Simulation summary

When Al(CH3CH(CH2)CH3)3 adsorbed on Al-terminated θ-CuAl2(001) precovered with 1.1 acac per nm² (1.83 nm² cell, acac: acetylacetonate) is calculated with rev-vdW-DF2 (remark: the surface itself rearranges), the nearest-neighbour distance from adsorbate Al to surface Al is 2.67 Å, the d_min(C–Al), adsorbate C to surface Al is 2.16 Å, the maximum Al–C bond distance in the adsorbate is 2.38 Å, the longest C-C bond length in the adsorbate is 1.55 Å and the Al–H bond length in the adsorbate is 2.01 Å.